DFT results

We ran GGA-PBEsol on polar o-ZrO2 co-doped on the cation sublattice with Sc (12.5%) and Ta (12.5%) (fully relaxed Zr24Sc4Ta4O64 supercell, one special quasi-random structure) (remark: not checked against measurements) and found that its polycrystalline bulk modulus in the Hill approximation is 199 GPa and its Hill shear modulus, G_H is 102 GPa.

We ran GGA-PBEsol on Hf0.5Zr0.5O2 in the polar orthorhombic Pca2_1 structure with La replacing 6.25% and Ti replacing 3.12% of the cations, charge-balanced by vacancies on 1.56% of the O sites (fully relaxed Zr15Hf14La2TiO63 supercell, one special quasi-random structure) (remark: not checked against measurements) and found that its polycrystalline bulk modulus in the Hill approximation is 193 GPa and its Hill shear modulus, G_H is 93 GPa.

When oxygen-deficient ferroelectric o-phase Hf0.75Zr0.25O2 (Pca2_1), uncompensated, O-site vacancy fraction 4.69% (fully relaxed Hf24Zr8O61 supercell, one special quasi-random structure) is calculated with r²SCAN (remark: not checked against measurements), the polycrystalline bulk modulus in the Hill approximation is 209 GPa and the Hill shear modulus, G_H is 108 GPa.

When HfO2 (polar orthorhombic Pca2₁) doped with Lu on 12.5% of the cation sublattice and charge-balanced by vacancies on 3.12% of O sites (fully relaxed Hf28Lu4O62 supercell, one special quasi-random structure) is calculated with GGA-PBEsol (remark: not checked against measurements), the polycrystalline bulk modulus in the Hill approximation is 206 GPa and the Hill shear modulus, G_H is 89 GPa.

When monoclinic (P21/c) HfO2 with Y on 12.5% of cation sites and F on 6.25% of anion sites (fully relaxed Hf28Y4O60F4 supercell, one special quasi-random structure) is calculated with r2SCAN+rVV10 (remark: not checked against measurements), the polycrystalline bulk modulus in the Hill approximation is 190 GPa and the Hill shear modulus, G_H is 94 GPa.

When polar orthorhombic (Pca21) Hf0.5Zr0.5O2 with S on 6.25% of the anion sites (fully relaxed Hf16Zr16O60S4 supercell, one special quasi-random structure) is calculated with HSE06 (remark: not checked against measurements), the polycrystalline bulk modulus in the Hill approximation is 199 GPa and the Hill shear modulus, G_H is 92 GPa.

We ran r2SCAN+rVV10 on (La,Ge):ZrO2, tetragonal P42/nmc, 6.25% La plus 3.12% Ge cation-site substitution with compensating vacancies on 1.56% of O sites (fully relaxed Zr29La2GeO63 supercell, one special quasi-random structure) (remark: not checked against measurements) and found that its polycrystalline bulk modulus in the Hill approximation is 195 GPa and its Hill shear modulus, G_H is 60 GPa.

We ran r2SCAN+rVV10 on polar o-ZrO2 co-doped on the cation sublattice with Mg (3.12%) and Mo (3.12%) (fully relaxed Zr30MgMoO64 supercell, one special quasi-random structure) (remark: not checked against measurements) and found that its polycrystalline bulk modulus in the Hill approximation is 192 GPa and its Hill shear modulus, G_H is 103 GPa.

We ran r2SCAN+rVV10 on HfO2:Sr (9.38 cat%) in the monoclinic P21/c phase with compensating V_O on 4.69% of sites (fully relaxed Hf29Sr3O61 supercell, one special quasi-random structure) (remark: not checked against measurements) and found that its polycrystalline bulk modulus in the Hill approximation is 200 GPa and its Hill shear modulus, G_H is 85 GPa.

We ran LDA on Hf0.5Zr0.5O2 (polar orthorhombic Pca2₁) doped with Sc on 6.25% of the cation sublattice and charge-balanced by vacancies on 1.56% of O sites (fully relaxed Hf15Zr15Sc2O63 supercell, one special quasi-random structure) (remark: not checked against measurements) and found that its polycrystalline bulk modulus in the Hill approximation is 228 GPa and its Hill shear modulus, G_H is 108 GPa.

We ran r2SCAN+rVV10 on tetragonal (P42/nmc) HfO2:Y with Y at a cation-site fraction of 18.8% and compensating V_O at an O-site fraction of 4.69% (fully relaxed Hf26Y6O61 supercell, one special quasi-random structure) (remark: not checked against measurements; the tetragonal cell is distorted, and is tetragonal only on average; nearer to cubic than to tetragonal) and found that its polycrystalline bulk modulus in the Hill approximation is 207 GPa and its Hill shear modulus, G_H is 83 GPa.

When polar orthorhombic (Pca21) HfO2 with Lu on 3.12% of the cation sites and Nb on 3.12% of the cation sites (stress-free, one quasi-random Hf30LuNbO64 cell) is calculated with r2SCAN+rVV10 (remark: not checked against measurements), the polycrystalline bulk modulus in the Hill approximation is 225 GPa and the Hill shear modulus, G_H is 119 GPa.

We ran r2SCAN+rVV10 on ZrO2 (polar orthorhombic Pca2₁) doped with Ca on 6.25% of the cation sublattice and charge-balanced by vacancies on 3.12% of O sites (fully relaxed Zr30Ca2O62 supercell, one special quasi-random structure) (remark: not checked against measurements; the polar phase is strongly distorted) and found that its polycrystalline bulk modulus in the Hill approximation is 208 GPa and its Hill shear modulus, G_H is 87 GPa.

We ran r2SCAN+rVV10 on (La,Ge):Hf0.5Zr0.5O2, tetragonal P42/nmc, 12.5% La plus 6.25% Ge cation-site substitution with compensating vacancies on 3.12% of O sites (fully relaxed Hf13Zr13La4Ge2O62 supercell, one special quasi-random structure) (remark: not checked against measurements; the tetragonal cell is distorted, and is tetragonal only on average; the atoms moved further after the cell was relaxed, which leaves some stress) and found that its polycrystalline bulk modulus in the Hill approximation is 168 GPa and its Hill shear modulus, G_H is 62 GPa.

We ran r2SCAN+rVV10 on Hf0.5Zr0.5O2 (polar orthorhombic Pca2₁) doped with Ga on 12.5% of the cation sublattice and charge-balanced by vacancies on 3.12% of O sites (fully relaxed Hf14Zr14Ga4O62 supercell, one special quasi-random structure) (remark: not checked against measurements) and found that its polycrystalline bulk modulus in the Hill approximation is 192 GPa and its Hill shear modulus, G_H is 86 GPa.

When Hf0.5Zr0.5O2 in the polar orthorhombic Pca2_1 structure with Y replacing 6.25% and Ge replacing 3.12% of the cations, charge-balanced by vacancies on 1.56% of the O sites (fully relaxed Zr15Hf14Y2GeO63 supercell, one special quasi-random structure) is calculated with r2SCAN+rVV10 (remark: not checked against measurements), the polycrystalline bulk modulus in the Hill approximation is 202 GPa and the Hill shear modulus, G_H is 95 GPa.

When monoclinic (P21/c) Hf0.5Zr0.5O2 with La on 12.5% of the cation sites, Si on 6.25% of the cation sites and compensating vacancies on 3.12% of the O sites (stress-free, one quasi-random Hf13Zr13La4Si2O62 cell) is calculated with r2SCAN+rVV10 (remark: not checked against measurements), the polycrystalline bulk modulus in the Hill approximation is 165 GPa and the Hill shear modulus, G_H is 77 GPa.

We ran r2SCAN+rVV10 on Hf0.5Zr0.5O2:Cd (6.25 cat%) in the monoclinic P21/c phase with compensating V_O on 3.12% of sites (fully relaxed Hf15Zr15Cd2O62 supercell, one special quasi-random structure) (remark: not checked against measurements) and found that its polycrystalline bulk modulus in the Hill approximation is 181 GPa and its Hill shear modulus, G_H is 90 GPa.

When tetragonal (P42/nmc) Hf0.5Zr0.5O2 with Mn on 3.12% of the cation sites and compensating vacancies on 1.56% of the O sites (stress-free, one quasi-random Zr16Hf15MnO63 cell) is calculated with r2SCAN+rVV10 (remark: not checked against measurements), the polycrystalline bulk modulus in the Hill approximation is 175 GPa and the Hill shear modulus, G_H is 59 GPa.

When polar o-HfO2 co-doped on the cation sublattice with Ca (3.12%) and Nb (6.25%) (fully relaxed Hf29Nb2CaO64 supercell, one special quasi-random structure) is calculated with r²SCAN (remark: not checked against measurements), the polycrystalline bulk modulus in the Hill approximation is 212 GPa and the Hill shear modulus, G_H is 113 GPa.

We ran r2SCAN+rVV10 on Si-Sn co-doped m-HfO2 (P21/c), 3.12 cat% Si and 3.12 cat% Sn (fully relaxed Hf30SiSnO64 supercell, one special quasi-random structure) (remark: not checked against measurements) and found that its polycrystalline bulk modulus in the Hill approximation is 196 GPa and its Hill shear modulus, G_H is 92 GPa.

We ran r2SCAN+rVV10 on tetragonal P42/nmc ZrO2 co-doped with Nb on 12.5% of cation sites and N on 6.25% of anion sites (fully relaxed Zr28Nb4O60N4 supercell, one special quasi-random structure) (remark: not checked against measurements) and found that its polycrystalline bulk modulus in the Hill approximation is 185 GPa and its Hill shear modulus, G_H is 60 GPa.

We ran GGA-PBEsol on polar orthorhombic (Pca21) Hf0.5Zr0.5O2 with Te on 3.12% of the cation sites (stress-free, one quasi-random Zr16Hf15TeO64 cell) (remark: not checked against measurements) and found that its polycrystalline bulk modulus in the Hill approximation is 211 GPa and its Hill shear modulus, G_H is 106 GPa.

When (Gd, Ta)-codoped t-ZrO2 (P42/nmc) with dopants on 6.25% and 6.25% of cation sites, respectively (fully relaxed Zr28Gd2Ta2O64 supercell, one special quasi-random structure) is calculated with r2SCAN+rVV10 (remark: not checked against measurements), the polycrystalline bulk modulus in the Hill approximation is 185 GPa and the Hill shear modulus, G_H is 66 GPa.

When polar orthorhombic (Pca21) Hf0.5Zr0.5O2 with Ta on 3.12% of the cation sites and N on 1.56% of the anion sites (stress-free, one quasi-random Zr16Hf15TaO63N cell) is calculated with r²SCAN (remark: not checked against measurements), the polycrystalline bulk modulus in the Hill approximation is 213 GPa and the Hill shear modulus, G_H is 112 GPa.

When polar orthorhombic (Pca21) ZrO2 with Al on 9.38% of the cation sites and V on 9.38% of the cation sites (stress-free, one quasi-random Zr26Al3V3O64 cell) is calculated with GGA-PBEsol (remark: not checked against measurements; uncertain, as one strain is very soft), the polycrystalline bulk modulus in the Hill approximation is 162 GPa and the Hill shear modulus, G_H is 71 GPa.

We ran LDA on polar o-ZrO2 co-doped on the cation sublattice with In (3.12%) and Ta (3.12%) (fully relaxed Zr30InTaO64 supercell, one special quasi-random structure) (remark: not checked against measurements) and found that its polycrystalline bulk modulus in the Hill approximation is 222 GPa and its Hill shear modulus, G_H is 109 GPa.

When Pca21-phase Hf0.5Zr0.5O2 with Mo on 12.5% and vacancies on 6.25% of the cation sites, the vacancies compensating the dopant charge (fully relaxed Zr14Hf12Mo4O64 supercell, one special quasi-random structure) is calculated with r²SCAN (remark: not checked against measurements; the polar phase is strongly distorted; uncertain, as one strain is very soft), the polycrystalline bulk modulus in the Hill approximation is 89 GPa and the Hill shear modulus, G_H is 39 GPa.

We ran r2SCAN+rVV10 on monoclinic (P21/c) Hf0.5Zr0.5O2 with Y on 6.25% of cation sites and F on 3.12% of anion sites (fully relaxed Hf15Zr15Y2O62F2 supercell, one special quasi-random structure) (remark: not checked against measurements) and found that its polycrystalline bulk modulus in the Hill approximation is 178 GPa and its Hill shear modulus, G_H is 94 GPa.

When ZrO2 in the polar orthorhombic Pca2_1 structure with Gd replacing 3.12% and Ga replacing 3.12% of the cations, charge-balanced by vacancies on 1.56% of the O sites (fully relaxed Zr30GdGaO63 supercell, one special quasi-random structure) is calculated with HSE06 (remark: not checked against measurements), the polycrystalline bulk modulus in the Hill approximation is 200 GPa and the Hill shear modulus, G_H is 95 GPa.

We ran r2SCAN+rVV10 on HfO2:Sc (6.25 cat%) in the monoclinic P21/c phase with compensating V_O on 1.56% of sites (fully relaxed Hf30Sc2O63 supercell, one special quasi-random structure) (remark: not checked against measurements) and found that its polycrystalline bulk modulus in the Hill approximation is 196 GPa and its Hill shear modulus, G_H is 101 GPa.

We ran r²SCAN on HfO2 (polar orthorhombic Pca2₁) doped with Tm on 12.5% of the cation sublattice and charge-balanced by vacancies on 3.12% of O sites (fully relaxed Hf28Tm4O62 supercell, one special quasi-random structure) (remark: not checked against measurements) and found that its polycrystalline bulk modulus in the Hill approximation is 210 GPa and its Hill shear modulus, G_H is 95 GPa.